Relaxed structures from a DFT study of these cases:
- bulk tetragonal (P4mm) PbZr0.5Ti0.5O3; ordered alloy, stress-free
- bulk bcc V; stress-free
- a shorted capacitor of tetragonal (P4mm) PbZr0.5Ti0.5O3 (001) between V(001) electrodes; 17 cation planes thick, ending in (Zr,Ti)O2, ordered alloy, bcc V strained to fit the film, abrupt single-domain model

They can include metastable forms, forms that only their symmetry keeps from distorting, and reference structures, such as a clean host or a free molecule. Many lattices were held, and may come from another functional. Learned potentials proposed many of the starting structures, and made any amorphous part.

A periodic stack of film and electrode (52 O, 16 Pb, 9 Ti, 24 V and 9 Zr atoms), relaxed in r2SCAN+rVV10 with its third lattice vector free:
110
Lattice="5.6398 0 0 0 5.6398 0 1.4099 1.4099 45.9882" pbc="T T T"
O 1.372 1.465 1.523
O 4.282 1.462 1.523
O 1.37 4.19 1.524
O 4.284 4.192 1.523
Ti 5.642 2.822 1.905
Zr 2.826 5.646 1.864
O 5.641 2.821 3.661
O 2.821 5.641 3.847
Pb 2.821 2.821 4.24
Pb 5.641 5.641 4.24
O 1.363 1.46 5.794
O 4.279 1.46 5.794
O 1.363 4.183 5.794
O 4.279 4.183 5.794
Zr 2.821 5.641 6.124
Ti 5.641 2.821 6.181
O 5.641 2.821 7.934
O 2.821 5.641 8.11
Pb 2.821 2.821 8.504
Pb 5.641 5.641 8.504
O 1.363 1.46 10.059
O 4.279 1.46 10.059
O 1.363 4.183 10.059
O 4.279 4.183 10.059
Ti 5.641 2.821 10.446
Zr 2.821 5.641 10.384
O 5.641 2.821 12.2
O 2.821 5.641 12.37
Pb 2.821 2.821 12.762
Pb 5.641 5.641 12.762
O 1.363 1.46 14.317
O 4.279 1.46 14.317
O 1.363 4.183 14.317
O 4.279 4.183 14.317
Zr 2.821 5.641 14.638
Ti 5.641 2.821 14.701
O 5.641 2.821 16.455
O 2.821 5.641 16.626
Pb 2.821 2.821 17.013
Pb 5.641 5.641 17.013
O 1.363 1.46 18.572
O 4.279 1.46 18.572
O 1.363 4.183 18.572
O 4.279 4.183 18.572
Zr 2.821 5.641 18.886
Ti 5.641 2.821 18.954
O 5.641 2.821 20.711
O 2.821 5.641 20.877
Pb 2.821 2.821 21.261
Pb 5.641 5.641 21.261
O 1.363 1.46 22.825
O 4.279 1.46 22.825
O 1.363 4.183 22.825
O 4.279 4.183 22.825
Zr 2.821 5.641 23.123
Ti 5.641 2.821 23.207
O 5.641 2.821 24.97
O 2.821 5.641 25.12
Pb 2.821 2.821 25.504
Pb 5.641 5.641 25.504
O 1.36 1.466 27.08
O 4.284 1.464 27.082
O 1.358 4.178 27.078
O 4.286 4.18 27.08
Zr 2.82 5.64 27.34
Ti 5.64 2.82 27.455
O 5.648 2.828 29.254
O 2.819 5.638 29.324
Pb 2.792 2.802 29.752
Pb 5.622 5.612 29.752
O 4.266 1.446 31.382
O 1.359 1.45 31.384
O 1.355 4.175 31.386
O 4.27 4.179 31.384
Ti 5.629 2.809 31.548
Zr 2.81 5.63 31.529
V 1.372 1.422 33.443
V 4.247 1.427 33.439
V 1.378 4.198 33.447
V 4.242 4.192 33.443
V 2.811 5.631 34.827
V 5.629 2.809 34.891
V 2.807 2.81 35.028
V 5.63 5.627 35.028
V 1.401 1.395 36.526
V 4.215 1.395 36.514
V 1.401 4.221 36.518
V 4.215 4.221 36.526
V 2.817 2.804 38.143
V 5.624 5.636 38.143
V 5.623 2.803 38.173
V 2.82 5.64 38.175
V 1.41 1.41 39.692
V 1.41 4.23 39.695
V 4.23 4.23 39.692
V 4.229 1.409 39.832
V 2.796 2.867 41.253
V 5.686 2.866 41.254
V 2.795 5.615 41.268
V 5.687 5.616 41.253
O 2.789 2.878 43.174
O 5.697 2.877 43.174
O 2.789 5.609 43.181
O 5.698 5.609 43.174
Zr 4.243 1.423 43.59
Ti 1.419 4.239 43.619
O 1.428 4.248 45.399
O 4.238 1.418 45.57
Pb 4.22 4.234 45.958
Pb 1.414 7.04 45.958
